Computed values

AgInTeS (I212121)
functional: the study of doping limits (r2SCAN+rVV10, against HSE06's band edges)
n-type Fermi-level limit below E_C: 0.12 eV
E_pin(p-type) − E_VBM: 0.22 eV

Ni₁₅Hf₃Mg₃Si₇ (R3m, rhombohedral), He interstitial
functional: r²SCAN
binding energy E_b of one inserted He atom: -1.60 eV
volume change on inserting one He atom: 4.1 Å3
total magnetic moment of the cell with one extra He atom relative to the pristine cell: 0.00 μ_B

GeTeO₅ (P2₁/c, monoclinic)
functional: r2SCAN+rVV10
theoretical bandgap energy: 1.4 eV

Zr3Ru4Bi (Im-3m), (110) surface
functional: RPBE
RPBE molecular adsorption energy of N₂: -0.67 eV

Au₄BaRb₂ (I4̄2d, tetragonal), (301)-oriented surface
functional: r²SCAN
surface energy γ: 0.3 J m⁻²

SnGe₆ (R3̄, rhombohedral), (123̄2)-oriented surface
functional: r2SCAN+rVV10
surface energy γ: 1.2 J m⁻²

NiLaLi (P6̄2m, hexagonal)
functional: r²SCAN
heat of formation: -0.1 eV/atom

Al₂Ga₂NbZr (C2/m, monoclinic)
functional: r²SCAN
atomic volume: 17 Å3/atom

Mg₂₃Nd₆ (Fm3̄m, cubic)
functional: r²SCAN
remark: 4f moments left out
magnetic moment per atom: 0.0 μ_B/atom

Nb₄TaBaKO₉ (P4mm, tetragonal)
functional: r²SCAN
heat of formation: -2.7 eV/atom

ScHf6Pt7Ge7 (Imm2)
functional: r²SCAN
magnetic moment per atom: 0.0 μ_B/atom

SnLa₃LiTe₃ (P2₁/m, monoclinic)
functional: r²SCAN
theoretical bandgap energy: 0.0 eV